| crystal | symmetry | system | method | remark | result |
|---|---|---|---|---|---|
| zinc blende GaAs | - | defect pair of Ga on the As site and a Si atom occupying an As lattice site (GaAs–SiAs), charge +1, spin 1, about Cs symmetry, nucleus: As with 4 Ga at 2.43 to 2.47 Å, 4.11 Å from the atom with the most spin, mean of 2 alike | r2SCAN on HSE06 geometries | the ground state is unsure | quadrupole coupling constant e²qQ/h of ⁷⁵As 17.8 MHz; Voronoi spin population of the atom 0.050 electrons |
| α-quartz SiO2(0001) carrying 9.7 F per nm² | - | etch step (*O)SiF3 + Cl(g) → *O• + SiClF3(g) (Cl• breaking the last Si-O back bond, from the Si side; once the site has reacted with 1 HF), surface area of 1.44 nm² per cell | HSE06-D3(BJ)//r2SCAN+rVV10 with a CCSD(T) cluster correction | this method missed its lab check on barriers; semilocal DFT tends to lower or remove radicals' barriers; without the halogen atom's spin-orbit coupling | transition state energy with respect to the separated reactants 1.92 eV |
| IrAl | Pm-3m | randomly placed Cl atoms on Ir sites, 6.1 per 100 lattice sites, or 12% of the Ir sites, atoms at rest, averaged over directions | LDA + Kubo-Greenwood on PBEsol geometries | spin-orbit coupling, which is left out, would probably raise it; many defects may have changed form on relaxing; not fully relaxed | electrical resistivity in the T → 0 limit 141 μΩ-cm; residual resistivity per unit defect concentration 23 μΩ cm per % of sites |
| amorphous InGaZnO4 quenched at 3 K/ps | - | O atom (bonded to 3 In and 1 Ga; 3.63 Å from the defect) at interstitial H (charge -1; as H on metal; nearest metals Zn at 1.6 Å, Ga at 1.7 Å, Zn at 3.0 Å, Ga at 3.2 Å and In at 3.3 Å) | DFT (r2SCAN) | such values missed their lab check; a learned potential made the glass; usually not the lowest form at this charge | ¹⁷O quadrupolar coupling constant C_Q 3.68 MHz; asymmetry parameter η of the electric field gradient tensor 0.20 |
| amorphous Ga-Zn-O with Ga:Zn = 1:1 | - | Ga atom (neighbours O at 1.84, 1.90 and 1.90 Å; H at 1.59 Å; nearest metal Ga at 2.95 Å; 1.59 Å from the defect) at an O vacancy holding one H (charge +1; as H on metal; the missing O was bonded to 1 Ga and 3 Zn; nearest metals Ga at 1.9 Å, Zn at 2.1 Å, Zn at 2.7 Å, Ga at 2.8 Å and Zn at 3.1 Å) | HSE06 on r2SCAN geometries | such values missed their lab check; a learned potential made the glass | ⁷¹Ga C_Q 16.4 MHz; asymmetry parameter η of the electric field gradient tensor 0.57 |
| pristine Ta(110) | - | C atom (bonded to 3 H and C) of intact adsorbed acetic acid, adsorbed at a surface density of 0.81 × 10¹⁴ per cm² | PBEsol ΔSCF on r2SCAN+rVV10 geometries | not checked against measurements; at best metastable, as a reacted form is lower | vacuum-referenced C 1s binding-energy shift (work function of the adsorbate-free surface added) vs. gas-phase AcOH (C bonded to 3 H and C) -1.23 eV |
| gaseous AlMe2(NC4H8)⁺ | - | doublet, cation of: dimethyl(pyrrolidino)aluminium | ωB97X-D3(BJ) | - | net atomic charge of aluminum in the Hirshfeld scheme 0.70 e; Hirshfeld charge on each CH3 ligand -0.10 e; Hirshfeld charge on the pyrrolidino ligand 0.50 e; spin population (Hirshfeld) of the aluminum atom 0.05; Hirshfeld spin population per CH3 ligand 0; Hirshfeld spin population on the pyrrolidino ligand 0.95 |
| amorphous In-Ga-Zn-O (In:Ga:Zn = 2:1:3) | - | O atom (bonded to 1 In and 3 Zn; 3.67 Å from the defect) at interstitial H (charge -1; as H on metal; nearest metals In at 1.8 Å, Ga at 1.9 Å, Zn at 2.5 Å, Zn at 3.2 Å and In at 3.3 Å) | HSE06 on r2SCAN geometries | such values missed their lab check; a learned potential made the glass; usually not the lowest form at this charge; includes a lasting rearrangement of the glass; the sign means little, as η is near 1 | ¹⁷O quadrupolar coupling constant C_Q -2.29 MHz |
| dissociation of adsorbed CH2N into adsorbed CH2 and N on Ni/Si-terminated NiSi(010) (b < a < c setting) | - | - | harmonic transition-state theory on RPBE//rev-vdW-DF2 | - | log10 of the forward rate coefficient in s⁻¹ at 200 °C 0.1; log10 of the forward rate coefficient in s⁻¹ at 300 °C 2.5; log10 of the forward rate coefficient in s⁻¹ at 400 °C 4.2; 300 °C reverse rate constant per site at unit coverages, log10(k/s⁻¹) -5.6 |
| diamond-cubic Ge | Fd-3m | substitutional Mn (MnGe), neutral charge state, spin moment 3 μB, defect density 1×10²⁰ cm⁻³ | HSE06 (partly with r2SCAN force constants) + T-matrix and Boltzmann transport | the same calculation in r2SCAN missed its lab check; leaves out scattering by the defect's spin or reorientation; from a small supercell, whose images affect the defect strongly | phononic thermal conductivity kph at 200 K 41.1 W/m-K; phononic thermal conductivity kph at 400 K 25.0 W/m-K; phononic thermal conductivity kph at 600 K 18.3 W/m-K |
| loss of one O atom from adsorbed MoO2Br2 to the Mo(321) surface, leaving MoOBr2* and O*, at an aluminum precoverage of 5.4 atoms per nm² | - | in-plane cell area 1.11 nm² | harmonic transition-state theory on RPBE//rev-vdW-DF2 | it may split as it lands; may be too fast, as any rise to the separated fragments isn't counted | log10 of the forward rate coefficient in s⁻¹ at 200 °C 10.0; log10 of the forward rate coefficient in s⁻¹ at 300 °C 10.6; log10 of the forward rate coefficient in s⁻¹ at 400 °C 11.0 |
| one Se atom on unsupported pristine monolayer WSe2 in the 1H phase | - | - | RPBE-D3(0) on r2SCAN+rVV10 geometries | barely checked against measurements | binding energy Eb at the lowest-energy site (with respect to the isolated atom, positive for binding) 1.34 eV |